When the Ga2SnBi2(001) surface [I4/mmm] is calculated with r2SCAN+rVV10, the surface energy is 0.40 J/m2. We ran r2SCAN+rVV10 on ordered YSe0.8S0.2 [R-3m] and found that its density is 5.70 g/cm³, its energy above competing phases is 11 meV/atom, its cohesive energy is 5.65 eV/atom and its states at Fermi level is 0.50 per eV per atom. When Ga4V2O9 [P-3c1] is calculated with Boltzmann equation in r2SCAN+U, the share of the lattice thermal conductivity that is tunnelling between modes at 300 K by the Boltzmann equation in r2SCAN+U is 16.78 % and the mean width of the phonons, as a share of their frequency, at 300 K by the Boltzmann equation in r2SCAN+U is 2.94 %. When columbite-type cadmium metavanadate is calculated with r2SCAN meta-GGA, the lattice thermal conductivity in its best direction at 300 K by the Boltzmann equation in r2SCAN is 4.25 W/(m K). When chalcopyrite BeGeN2 is calculated with r2SCAN+U, the density is 4.95 g/cm³ and the energy above competing phases is -158 meV/atom. When ThCo2Ni3 [Cmmm] is calculated with r2SCAN meta-GGA, the volume is 13.9 Å³/atom. We ran the RPA on the volume (on r2SCAN's orbitals) on Co3Ni8 [C2/m] and found that its volume by the RPA is 10.94 Å³ per atom. When SrMgMn(PO4)2 [P-1] is calculated with r2SCAN+U, the shear modulus is 33 GPa and the Young's modulus is 88 GPa. We ran r2SCAN meta-GGA on Sc3Te2Se2 [C2/m] and found that its energy of formation is -1.69 eV/atom. When Nb3NiSi3 [C2/m] is calculated with r2SCAN meta-GGA, the width of the hyperbolic range of photon energy is 0.00 eV, the chroma C* is 3, the lightness L* is 76, the redness a* is 1, the yellowness b* is 3 and the least plasma energy over polarisations is 2.49 eV. We ran r2SCAN meta-GGA on SrAs2O6 [P-31m] and found that its lattice thermal conductivity in its best direction at 300 K by the Boltzmann equation in r2SCAN is 16.30 W/(m K). We ran r2SCAN meta-GGA on Cu3AsO4 [I-42m] and found that its energy of formation is -0.71 eV/atom. When Ti3ON [R3c] is calculated with r2SCAN meta-GGA, the spread of the superconducting gap over the Fermi surface in r2SCAN, with any correction for spin-orbit coupling is 15 %, the London penetration depth without defects is 82 nm, the coherence length without defects in r2SCAN, with any correction for spin-orbit coupling is 28 nm, the product of λ and the phonons' mean square energy in r2SCAN, with any correction for spin-orbit coupling is 957 meV² and the logarithmic mean energy of the phonons that couple in r2SCAN, with any correction for spin-orbit coupling is 31.6 meV. When tetragonal copper chromite [I4_1/amd] is calculated with HSE06 hybrid DFT (remark: without scattering by spins), the lattice thermal conductivity along a at 300 K by the Boltzmann equation in HSE06 is 7.66 W/(m K), the lattice thermal conductivity along b at 300 K by the Boltzmann equation in HSE06 is 7.66 W/(m K), the lattice thermal conductivity along c at 300 K by the Boltzmann equation in HSE06 is 6.08 W/(m K), the mean lattice thermal conductivity with one isotope of each element at 300 K by the Boltzmann equation in HSE06 is 7.17 W/(m K) and the lattice thermal conductivity in its best direction at 300 K by the Boltzmann equation in HSE06 is 7.66 W/(m K). We ran r2SCAN meta-GGA on Sc3Zr2Sb3 [P6_3/mcm] and found that its density is 6.19 g/cm³, its energy above competing phases is -4 meV/atom, its cohesive energy is 4.80 eV/atom and its states at Fermi level is 0.52 per eV per atom. When CuPt-ordered Ga0.5Al0.5As is calculated with PBEsol, with HSE06's band energies, the momentum relaxation time of holes is 76 fs, the hole mobility along c, where the crystal is tetragonal, trigonal or hexagonal is 220 cm²/(V s), the hole mobility from full matrix elements, along the best axis is 300 cm²/(V s), the size of the Seebeck coefficient with 10¹⁸ holes per cm³, by that model is 400 μV/K, the holes' density-of-states mass on HSE06's bands is 0.61 mₑ and the electron mobility in the basal plane, where the crystal is tetragonal, trigonal or hexagonal is 5300 cm²/(V s). When Pt7Ga [Fm-3m] is calculated with r2SCAN meta-GGA, the energy of formation is -0.23 eV/atom. We ran an index that was given by hand on MgPd4 [I4/m] (gap: HSE06, wavelength: 365, period: 100, width: 30, height: 150) (remark: with an index that was given by hand) and found that its wire-grid extinction ratio at 365 nm is 20.4 dB, its wire-grid transmittance at 365 nm is 64 %, its film's refractive index n at 365 nm is 1.51 and its film's extinction coefficient k at 365 nm is 2.49. When Gd2Fe12P7 [Pm] is calculated with r2SCAN meta-GGA, the bulk modulus is 123 GPa. When Na2HgSiTe4 [I-4] is calculated with HSE06 hybrid DFT, the theoretical band gap is 2.16 eV. We ran r2SCAN meta-GGA on Ta2Co6B [Fm-3m] and found that its bulk modulus is 241 GPa. We ran r2SCAN+rVV10 on GeTeS [P2_1/c] and found that its energy of formation is -0.21 eV/atom. When CaCo2O4 [Pnma] is calculated with r2SCAN, Reuss's bound at 300 K, the Reuss bulk modulus at 300 K by r2SCAN is 206.3 GPa. We ran HSE06 hybrid DFT on HfZr2N4 [Pnma] and found that its theoretical band gap is 1.11 eV.